Simulation summary

gaseous MgH(NEtMe), name: (ethylmethylamido)hydridomagnesium by ωB97M-V//ωB97X-D3(BJ) -> energy change of the cation on relaxation from the neutral geometry -0.24 eV
gaseous Hf(OtBu)2, name: bis(tert-butoxo)hafnium by ωB97M-V//ωB97X-D3(BJ) -> energy change of the cation on relaxation from the neutral geometry -0.38 eV
gaseous SeH(NHMe), name: hydrido(methylamido)selenium by ωB97M-V//ωB97X-D3(BJ) -> energy change of the cation on relaxation from the neutral geometry -1.07 eV
gaseous Ir(Me-amd)(CO)2, name: dicarbonyl(N,N'-dimethylacetamidinato)iridium by ωB97M-V//ωB97X-D3(BJ) -> energy change of the cation on relaxation from the neutral geometry -0.25 eV
gaseous CH3CF3, name: 1,1,1-trifluoroethane by ωB97M-V//ωB97X-D3(BJ) -> energy change of the cation on relaxation from the neutral geometry -1.33 eV
gaseous GeF4(SMe2), name: (dimethyl sulfide)tetrafluorogermanium by ωB97M-V//ωB97X-D3(BJ) -> E_cation(relaxed, weakly bound fragments) − E_cation(neutral geometry) -1.63 eV
gaseous Ni(PF3)4, name: tetrakis(trifluorophosphine)nickel by ωB97M-V//ωB97X-D3(BJ) -> energy change of the cation on relaxation from the neutral geometry -1.08 eV
gaseous GaHEt2, name: diethylhydridogallium by ωB97M-V//ωB97X-D3(BJ) -> energy change of the cation on relaxation from the neutral geometry -0.79 eV